Ga5NPAs3 (010) (Cm, No. 8), 5.7-Å-thick slab
functional: SG4
electron affinity: 4.54 eV

ordered Cd0.25Zn0.75S0.75Se0.25 (010) (Cm, No. 8), 7.8-Å-thick slab
functional: PBEsol
electron affinity: 3.80 eV

zinc metasilicate (001) (Pnma, No. 62), 9.6-Å-thick slab
functional: HISS
electron affinity: 3.03 eV

β-silver aluminate (100), 5.3-Å-thick slab
functional: HSE06
electron affinity: 3.17 eV

SrMg2As2 (11-20) (P-3m1, No. 164), 13.2-Å-thick slab
functional: HSE06
electron affinity: 2.71 eV

BaIn2Te4 (P4/nbm), (100) surface, 12.7 Å film
functional: r²SCAN+D3(BJ)-ATM
electron affinity: 4.10 eV

FrLuSe2 (R-3m), (11-20) surface, 4.1 Å film
functional: PBEsol
electron affinity: 2.47 eV

Zn2NBr (100) (Pna21, No. 33), 15.5-Å-thick slab
functional: HSE06
electron affinity: 3.64 eV

ordered PbSe0.4Te0.6 (100) (Immm, No. 71), 6.7-Å-thick slab
functional: HISS
remark: doubtful: the cells may differ in a second way, such as a distortion that only some of them made, so their differences needn't come from the stated change
electron affinity: 4.10 eV

ordered Sn0.2Ge0.8S0.8Te0.2 (11-20) (R3m, No. 160), 7.8-Å-thick slab
functional: PBEsol
electron affinity: 4.04 eV

BaPtTeO6 (11-20) (P312, No. 149), 5.3-Å-thick slab
functional: r²SCAN+rVV10
remark: doubtful: the cells may differ in a second way, such as a distortion that only some of them made, so their differences needn't come from the stated change
electron affinity: 6.03 eV

Ga2BP3 (11-20) (P3m1, No. 156), 7.3-Å-thick slab
functional: HSE06
electron affinity: 4.20 eV

Pb2Cd2SnSe5 (R-3m), (100) surface, 10.7 Å film
functional: LDA
electron affinity: 4.52 eV

potassium hexahydridosilicate (11-20) (P-3m1, No. 164), 5.3-Å-thick slab
functional: HISS
electron affinity: 1.72 eV

Bi2Sb4S4Te5 (Cm, No. 8), isolated sheet, 2 ML
functional: PBEsol+D3
electron affinity: 4.59 eV

RuInO4, slab cut parallel to the (001) plane, ca. 8 Å thick, in the ordered crystal's own setting
functional: HSE06
remark: not the ground state; doubtful
electron affinity: 5.17 eV